We ran CCSD(T)//ωB97X-D3(BJ) on the gas-phase dissociation TiCpBr2 → TiBr2 + Cp (remark: not checked against measurements; some of this molecule's thresholds have a large triples correction) and found that its D_0 is 4.28 eV.

We ran CCSD(T)//ωB97X-D3(BJ) on the gas-phase dissociation SnH(NMe2)2 → Sn(NMe2)2 + H (remark: not checked against measurements) and found that its D_0 is 1.11 eV.

We ran PBE0-D3(BJ)//ωB97X-D3(BJ) on the dissociation of SeH(NiPr2) into Se(NiPr2) and H in the gas phase (remark: not checked against measurements) and found that its D_0 is 2.50 eV.

When the gas-phase dissociation LaCp2Br → LaCpBr + Cp is calculated with PBE0-D3(BJ)//ωB97X-D3(BJ) (remark: not checked against measurements), the D_0 is 4.29 eV.

When the gas-phase dissociation LaPhCl2 → LaCl2 + Ph is calculated with PBE0-D3(BJ)//ωB97X-D3(BJ) (remark: not checked against measurements), the D_0 is 3.26 eV.

We ran r²SCAN-D4//ωB97X-D3(BJ) on the gas-phase dissociation Mn(OH)(Me-amd) → Mn(Me-amd) + OH (Me-amd: N,N'-dimethylacetamidinato) (remark: not checked against measurements) and found that its D_0 is 4.31 eV.

When the gas-phase dissociation ScEt2(NH2) → ScEt(NH2) + C2H5 is calculated with PBE0-D3(BJ)//ωB97X-D3(BJ) (remark: not checked against measurements), the D_0 is 2.74 eV.

We ran r²SCAN-D4//ωB97X-D3(BJ) on the gas-phase dissociation TeMe(NEt2) → Te(NEt2) + CH3 (remark: not checked against measurements) and found that its D_0 is 1.79 eV.

When the gas-phase dissociation BCl2(iPr-amd) → BCl(iPr-amd) + Cl (iPr-amd: N,N'-diisopropylacetamidinato) is calculated with PBE0-D3(BJ)//ωB97X-D3(BJ) (remark: not checked against measurements), the D_0 is 4.41 eV.

When the gas-phase dissociation HfH(NMe2)2 → Hf(NMe2)2 + H is calculated with CCSD(T)//ωB97X-D3(BJ) (remark: not checked against measurements), the D_0 is 2.82 eV.

When the gas-phase dissociation Pt(OH)(acac) → Pt(acac) + OH (acac: acetylacetonato) is calculated with PBE0-D3(BJ)//ωB97X-D3(BJ) (remark: not checked against measurements), the D_0 is 3.58 eV.

When the gas-phase dissociation Pt(CO)2(PMe3) → Pt(CO)2 + PMe3 is calculated with B2GP-PLYP-D3(BJ)//ωB97X-D3(BJ) (remark: not checked against measurements), the D_0 is 1.56 eV.

We ran PBE0-D3(BJ)//ωB97X-D3(BJ) on the gas-phase dissociation Sc(NHMe)3 → Sc(NHMe)2 + NHMe (remark: not checked against measurements) and found that its D_0 is 3.84 eV.

We ran PBE0-D3(BJ)//ωB97X-D3(BJ) on the gas-phase dissociation P(NEt2)2(OH) → P(NEt2)(OH) + NEt2 (remark: not checked against measurements) and found that its D_0 is 2.85 eV.

We ran B2GP-PLYP-D3(BJ)//ωB97X-D3(BJ) on the gas-phase dissociation Zr(NHtBu)(OMe)3 → Zr(OMe)3 + NHtBu (remark: not checked against measurements) and found that its D_0 is 4.08 eV.